{"formula": "bare Cu(111) vs. a-SiO2 (4.1 OH/nm²)", "case": "initial uptake of HfCl4 after the inhibitor 1,2,4-triazole (100 Pa; a full layer wherever it stays), precursor at 10 Pa", "xc": "transition-state theory on r2SCAN+rVV10 (no better than guessing on published processes)", "remark": "this method missed its lab check on sticking probabilities; first steps on ideal surfaces, not a film's selectivity; one patch of a glass that a learned potential made; the slab has a lower form; this approach missed its lab check on selectivity; uptake on Cu(111) is rough", "log10 of the uptake rate on Cu(111) over that on SiO2 (150 °C)": 0.0, "log10 of the uptake rate on Cu(111) over that on SiO2 (250 °C)": 0.0}